First-principles data

compound & symmetry & case & functional & remark & result \\
\hline
La5Sn3Cl & P63/mcm & Br substituting for Cl, 1 in 4 & r²SCAN+SOC & - & density of states N(E) averaged over approximately EF ± 0.4 eV 0.750 states/eV per atom \\
FeNi₇ & I4/mmm, no. 139 & - & r²SCAN & - & density of states N(E) averaged over approximately EF ± 0.4 eV 0.870 states/eV per atom; maximum atom-resolved spin moment 3.087 μ_B \\
BaMnGa2Ge & P2/m & Cd substituting for Ga, 1 in 12 & r²SCAN+SOC & - & density of states N(E) averaged over approximately EF ± 0.4 eV 0.370 states/eV per atom \\
CZn & P6₃/mmc, no. 194 & - & OFR2 & - & density of states N(E) averaged over approximately EF ± 0.4 eV 0.143 states/eV per atom \\
AuInLaSr & F4̄3m, no. 216 & Lu_{La} center, site fraction 1/8 & r²SCAN & - & density of states N(E) averaged over approximately EF ± 0.4 eV 0.621 states/eV per atom \\
AgAsCu₂Se₄ & Fmm2, no. 42 & - & OFR2 & - & density of states N(E) averaged over approximately EF ± 0.4 eV 0.287 states/eV per atom \\
I₆Na₂Tc & R3̄, no. 148 & - & HSE & doubtful: the cells may be in different spin or electronic states, so their differences needn't come from the stated change & density of states N(E) averaged over approximately EF ± 0.4 eV 0.584 states/eV per atom \\
Sc4AsTe4 & I4/m & - & GGA-PBEsol & - & density of states N(E) averaged over approximately EF ± 0.4 eV 0.372 states/eV per atom; G_Hill 35.48 GPa; polycrystalline Young's modulus (Hill) 87.49 GPa; elastic modulus C11 117.0 GPa; elastic modulus C12 23.15 GPa; elastic modulus C13 17.43 GPa \\
Ba2TiFeO6 & Fm-3m & Zr substituting for Ti, 1 in 4 & HSE & - & density of states N(E) averaged over approximately EF ± 0.4 eV 0.103 states/eV per atom; spin polarisation near the Fermi level 85.52 %; total spin moment ms of the cell 16 μ_B; maximum atom-resolved spin moment 3.978 μ_B \\
InO₄Pd₂ & I4₁/a, no. 88 & Va_{In}⁰ center, 28 atoms/cell & mBEEF & - & density of states N(E) averaged over approximately EF ± 0.4 eV 0.569 states/eV per atom \\
Ni₇PdPt₃ & P1, no. 1 & Va_{Pt}⁰ center (site 2 of 3), 33 atoms/cell & GGA-PBEsol & - & density of states N(E) averaged over approximately EF ± 0.4 eV 1.472 states/eV per atom; spin polarisation near the Fermi level -52.94 %; total spin moment ms of the cell 18.15 μ_B; maximum atom-resolved spin moment 0.787 μ_B \\
Ag₄Pt₈SSe₁₅ & Pm, no. 6 & - & rev-vdW-DF2 & - & density of states N(E) averaged over approximately EF ± 0.4 eV 0.451 states/eV per atom \\
AgAl₃Ti & R3m, no. 160 & Va_{Al}⁰ center (next to 3 Ag and 9 Al), 35 atoms/cell & GGA-PBEsol & - & density of states N(E) averaged over approximately EF ± 0.4 eV 0.616 states/eV per atom \\
AlCoNiRu & I4̄m2, no. 119 & Bᵢ⁰ center, 32 atoms/cell & HISS & - & density of states N(E) averaged over approximately EF ± 0.4 eV 0.234 states/eV per atom; spin polarisation near the Fermi level -5.18 %; total spin moment ms of the cell 31.04 μ_B; maximum atom-resolved spin moment 2.324 μ_B \\
Ca₃O₉ScTi₂ & P3̄m1, no. 164 & - & r²SCAN & doubtful & density of states N(E) averaged over approximately EF ± 0.4 eV 0.385 states/eV per atom \\
CrGeO₄ & I4₁md, no. 109 & Va_{Ge}⁰ center, 36 atoms/cell & HSE & - & density of states N(E) averaged over approximately EF ± 0.4 eV 0.017 states/eV per atom; total spin moment ms of the cell 8 μ_B; maximum atom-resolved spin moment 2.141 μ_B \\
Cr₂Mo₃N₅ & P6̄m2, no. 187 & Va_{N}⁰ center (next to 6 Cr), 40 atoms/cell & GGA-PBEsol & - & density of states N(E) averaged over approximately EF ± 0.4 eV 0.578 states/eV per atom \\
Ta4NbW11 & P-4m2 & neutral W vacancy (site 1 of 7), 32-atom cell & HSE & - & density of states N(E) averaged over approximately EF ± 0.4 eV 0.491 states/eV per atom \\
ZrNi3Si2 & P6/mmm & - & MGGAC & - & density of states N(E) averaged over approximately EF ± 0.4 eV 0.466 states/eV per atom; spin polarisation near the Fermi level -5.69 %; maximum atom-resolved spin moment 0.399 μ_B \\
C₃Hf₄Sb & P6₃/mmc, no. 194 & - & r²SCAN+D3(BJ)-ATM & doubtful & density of states N(E) averaged over approximately EF ± 0.4 eV 0.323 states/eV per atom \\
Ni₅Si₂ & Cccm, no. 66 & - & DFT-LDA & - & density of states N(E) averaged over approximately EF ± 0.4 eV 0.594 states/eV per atom \\
Hf3Zr2N5 & Cm & neutral N vacancy (site 3 of 5), 30-atom cell & GGA-PBEsol & - & density of states N(E) averaged over approximately EF ± 0.4 eV 0.376 states/eV per atom \\
MoO₆Si₂ & C2/c, no. 15 & Cuᵢ⁰ center, 36 atoms/cell & HSE & - & density of states N(E) averaged over approximately EF ± 0.4 eV 0.007 states/eV per atom; total spin moment ms of the cell 1 μ_B; maximum atom-resolved spin moment 0.944 μ_B \\
Ir₆STe₃ & R3, no. 146 & - & r²SCAN & - & density of states N(E) averaged over approximately EF ± 0.4 eV 0.700 states/eV per atom \\